[r2SCAN] TaRh2Al (I4/mmm), (100) surface, 6.1 Å film: mean nearest-neighbor separation = 2.635 Å, separation of the film's two opposite outermost atomic planes = 4.189 Å, shortest nearest-neighbor distance = 2.568 Å